{"formula": "a-Sn-Zr-In-O (cation ratio Sn:Zr:In = 68:18:14)", "xc": "r²SCAN with HSE06's shift", "remark": "a learned potential made the glass", "calculated optical gap E_opt from Tauc extrapolation [eV]": 2.863, "refractive index (633 nm)": 2.086}
{"formula": "a-Si33.2Mg2.9O53N10.9", "xc": "r²SCAN+rVV10", "remark": "a learned potential made the glass", "300 K min. thermal conductivity (Cahill-Pohl) [W/(m·K)]": 1.2, "Cahill–Pohl κ_min(T → ∞) [W/(m·K)]": 1.4, "longitudinal sound speed cL [km s⁻¹]": 6.56, "vT [km s⁻¹]": 3.91}
{"formula": "a-Si2N2O", "case": "Pt-on-Si substitution, mean over sites", "xc": "HSE06", "remark": "this method failed its lab check in oxides; a learned potential made the glass; only 1 of 6 sites gave a value", "U_eff = E(q+1) + E(q−1) − 2E(q) at q = 0 [eV]": 1.34}
{"formula": "amorphous Si84Ca16 oxynitride with 18% N", "xc": "r²SCAN+rVV10", "remark": "a learned potential made the glass; this method failed its lab check; its conductivities tend to be low", "harmonic (Allen-Feldman) thermal conductivity at 100 K [W/(m·K)]": 0.427, "harmonic (Allen-Feldman) thermal conductivity at 150 K [W/(m·K)]": 0.610, "harmonic (Allen-Feldman) thermal conductivity at 200 K [W/(m·K)]": 0.740, "harmonic (Allen-Feldman) thermal conductivity at 250 K [W/(m·K)]": 0.833, "harmonic (Allen-Feldman) thermal conductivity at 400 K [W/(m·K)]": 1.00, "harmonic (Allen-Feldman) thermal conductivity at 500 K [W/(m·K)]": 1.06}
{"formula": "amorphous Ge26Ag7Se45Te22", "xc": "r²SCAN+rVV10", "remark": "a learned potential made the glass; this method failed its lab check; its conductivities tend to be low", "harmonic (Allen-Feldman) thermal conductivity at 100 K [W/(m·K)]": 0.135, "harmonic (Allen-Feldman) thermal conductivity at 150 K [W/(m·K)]": 0.142, "harmonic (Allen-Feldman) thermal conductivity at 200 K [W/(m·K)]": 0.145, "harmonic (Allen-Feldman) thermal conductivity at 250 K [W/(m·K)]": 0.146, "harmonic (Allen-Feldman) thermal conductivity at 400 K [W/(m·K)]": 0.148, "harmonic (Allen-Feldman) thermal conductivity at 500 K [W/(m·K)]": 0.149}
{"formula": "amorphous La46Hf37Zr17 oxide", "xc": "r²SCAN+rVV10", "remark": "a learned potential made the glass", "mass density [g/cm^3]": 7.266, "E [GPa]": 116.512, "average coordination number of the cations": 6.614, "bond length averaged over all bonds [Å]": 2.297, "formation energy per atom (E_form) [eV/atom]": -3.759}
{"formula": "cobalt-niobium-aluminum-silicon amorphous alloy (58 at.% Co, 18 at.% Nb, 7 at.% Al and 17 at.% Si)", "xc": "r2SCAN", "remark": "a learned potential made the glass; some cells are partly ordered", "harmonic vibrational heat capacity per unit mass at 500 K [J/g·K]": 0.417, "harmonic vibrational heat capacity per unit mass at 600 K [J/g·K]": 0.422}
{"formula": "a-Si21.5Mg15.9B3.3O50.5N8.9", "xc": "r²SCAN+rVV10", "remark": "a learned potential made the glass", "high-frequency dielectric constant ε∞": 2.68, "static dielectric constant": 7.05}